First-principles data

| Compound | Symmetry | Functional | Result |
|---|---|---|---|
| rhombohedral TiSiC2 | R3m | MS2 | hole effective mass mh* harmonically averaged over directions 1.447 mₑ |
| orthorhombic scandium indium nitride (Sc2InN3) | Immm | r²SCAN | B0 203 GPa |